DFT results

compound, symmetry, system, method, remark, result
elementary step Mo(NH3)F3* → Mo(NH2)F3* + H* on β-Mo2N(001) (Mo/N termination), -, -, rev-vdW-DF2, this method missed its lab check, activation barrier from the adsorbed reactant 0.65 eV
tungsten disilicide (WSi2), "I4/mmm, tetragonal", "C11b crystal stretched along [100] under a constant background P = −2 GPa, stress and strain given as increments from the hydrostatic state, all other stress increments relaxed to zero", DFT (r2SCAN), past the first instability in r2SCAN, "transverse strain (perpendicular to the load and to [010], at 15% tensile strain) -1.5 %; transverse strain (perpendicular to the load and to [010], at 15.6% tensile strain) -1.5 %; transverse strain (perpendicular to the load and to [010], at 16.2% tensile strain) -1.5 %; transverse strain (perpendicular to the load and to [010], at 16.9% tensile strain) -1.5 %; transverse strain (perpendicular to the load and to [010], at 17.5% tensile strain) -1.5 %"
wurtzite ZnO, P63mc, "Cl on O's site, with the pure elements as reservoirs", r2SCAN with HSE06 band edges, not converged with the cell's size; not checked against measurements, formation energy with Fermi level in mid gap 0.72 eV; most stable charge with Fermi level in mid gap 1 e
first intermediate in the aqueous oxidation of the Ge-Sn bond of GeF3-SnH3 (a cluster model of GeSn) by peracetic acid, -, "3 further explicit waters, etchant at 1 mol/L, multistep oxidation; at this point: with the bond whole", B3LYP-D4/C-PCM, -, Ge-Sn distance (bond to the leaving group) 2.993 Å
diamond cubic Si, Fd-3m, "Se on Si's site next to interstitial O, net spin 0 μB at charge +2 and 1 μB at charge +1", hybrid DFT (HSE06), such values missed their lab check, "relaxation energy (charge +2, from the geometry of charge +1) 0.05 eV; Huang Rhys factor (charge +2, from the geometry of charge +1) 1.6; effective phonon energy (charge +2, along the +2/+1 configuration coordinate) 28 meV; relaxation energy (charge +1, from the geometry of charge +2) 0.04 eV; Huang Rhys factor (charge +1, from the geometry of charge +2) 1.6; effective phonon energy (charge +1, along the +2/+1 configuration coordinate) 26 meV"
non-crystalline InGaZnO4, -, "Zn atom (bonded to 3 O; to 4 O without the defect; 1.90 Å from the defect) at an O vacancy (charge 0; the missing O was bonded to 1 In, 1 Ga and 1 Zn; nearest metals In at 1.8 Å, Zn at 1.9 Å, Ga at 2.3 Å, In at 2.9 Å and In at 3.5 Å)", DFT (r2SCAN), not checked against measurements; a learned potential made the glass; with the core hole its sign may differ, initial-state Zn 1s binding-energy shift (relative to its element's mean in the defect-free film) 0.64 eV; initial-state Zn 1s binding-energy shift (relative to the same atom without the defect) 0.79 eV
Mg in place of one Co atom 4.1 Å below the Al/Co-terminated CoAl(110) surface, -, -, RPBE on rescaled rev-vdW-DF2 geometries, the same calculation in rev-vdW-DF2 missed its lab check on pure metals, "substitution energy (Mg taken from solid Mg, Co returned to ferromagnetic solid Co) 2.31 eV"
"methylated amorphous SiO2 (a model of SiOCH), with 2.8 Si-CH3 and 1.4 OH per nm², carrying the product of O-H* + Ru(EtCp)2 → O-Ru(EtCp)* + EtCpH", -, "reaction Ru(EtCp)* + H2 → RuH(EtCp)* + H* (with that H on an atom that held the fragment), 1.45 nm² periodic slab model", ωB97M-V//r2SCAN+rVV10, not checked against measurements; one patch of a glass that a learned potential made; the precursor's own reaction is doubtful; the slab may have a lower form, activation barrier (from the adsorbed state) 1.02 eV; transition-state energy (relative to the separated reactants) 0.52 eV; reaction energy (from the separated reactants to the adsorbed products) 0.32 eV
bare Ru(0001) slab, -, "C atom (bonded to 2 H and 2 C) of intact adsorbed Si(nPr)Cl3, surface coverage 0.99 nm⁻²", r2SCAN ΔSCF on r2SCAN+rVV10 geometries, "its lab check passed, but had no case like this; at best metastable, as a reacted form is lower", "core-level C 1s binding energy (from the Fermi level, calibrated to one measured line) 285.03 eV"
a-InGaO (In:Ga = 1:1), -, "Ga atom (bonded to 4 O at 1.82 to 1.96 Å), melt-quench model no. 1, without defects", HSE06 on r2SCAN geometries, such values missed their lab check; a learned potential made the glass, quadrupole coupling C_Q of ⁷¹Ga 24.8 MHz
β-Si3N4, P63/m, "La on Si's site, charge -1, La relaxed off the site, like an interstitial beside a vacancy, no free-carrier scattering, 1e20 defects/cm³", PBEsol (partly with r2SCAN force constants) + T-matrix and Boltzmann transport, the same calculation in r2SCAN missed its lab check on dopants that give free carriers; the defect's scattering is probably a little low; this method makes the pure crystal's conductivity far too high, mean phonon-defect scattering rate (2 THz) 30 ns⁻¹; mean phonon-defect scattering rate (3 THz) 140 ns⁻¹; mean phonon-defect scattering rate (4 THz) 62 ns⁻¹; mean phonon-defect scattering rate (6 THz) 200 ns⁻¹; mean phonon-defect scattering rate (8 THz) 250 ns⁻¹; mean phonon-defect scattering rate (12 THz) 200 ns⁻¹
the gas-phase reaction BH2(OH) → BH + H2O, -, -, transition-state theory on ωB97M-V//PBE0-D3(BJ), not checked against measurements; the saddle lies below the separated products, log10 of the high-pressure rate constant in s⁻¹ (200 °C) -38.0; log10 of the high-pressure rate constant in s⁻¹ (300 °C) -28.9; log10 of the high-pressure rate constant in s⁻¹ (400 °C) -22.5